[r2SCAN+rVV10] perovskite SrTiO3 with 4 Ba for Sr in 8 formula units, one quasi-random cell, (111) film clamped to the lattice of SrRuO3, space group Cc (remark: not checked against measurements; for one orientation of the dopants): mean bond length of Sr = 2.750 Å, shortest bond of Sr = 2.686 Å, effective coordination number of Sr = 11.8, largest displacement of Sr from its ideal site = 0.09 Å, mean bond length of Ba = 2.800 Å, shortest bond of Ba = 2.746 Å